DFT results

[MACE-MPA-0 (machine-learned potential)] InPd6Sb [P4/mmm], neutral In antisite on the Sb site, 32-atom cell, from the pure elements: formation enthalpy = -0.16 eV
[PBEsol] InAuZrTe3 [P21/m], (010) surface, 8.1 Å film: valence band maximum below the vacuum level = 4.99 eV
[HSE06] PdRbCsH2 [Cmcm]: bulk modulus B = 14 GPa
[PBEsol] (100)-oriented Al4Ag2Ni surface [I4mm], 7.1 Å film (remark: doubtful: the cells may differ in a second way, such as a distortion that only some of them made, so their differences needn't come from the stated change): surface energy γ = 1.25 J/m²
[HSE06] HgCu2SiS4 [Pmn21], Pt atom occupying a Hg lattice site, 1 in 4: calculated widest DOS gap near the Fermi level E_F = 0.681 eV, calculated E_LUMO − E_HOMO = 0.652 eV
[HSE06] Pt2SnHfSe8 [C2/m]: DOS near E_F (about ±0.4 eV) = 0.127 states/eV per atom
[PBEsol] (010)-oriented Ag2Au4Pd5 surface [P-1], 4.8 Å film: calculated bandgap = 0.00 eV
[PBEsol] (001)-oriented Sn3GaSc2 surface [I41/amd], 22.6 Å film: surface energy γ = 1.01 J/m²
[PET-OMat-S (machine-learned potential)] (001)-oriented InNbTi2 surface [Cmcm], 7.1 Å film: surface energy γ = 1.69 J/m²
[PBEsol] Ba3Sr2Pt, (100) film, about 9 Å thick (on the ordered crystal's own axes): DOS near E_F (about ±0.2 eV) = 0.951 states/eV per atom
[HISS+SOC] Rb2NiSb2 [Cmcm], (100) surface, 7.3 Å film: calculated minimum direct band gap = 1.800 eV
[r2SCAN+D3(BJ)] monoclinic ZrO2 [P21/c], Si atom occupying an O lattice site (3-fold site), 1 in 16: ΔE_sub = 9.71 eV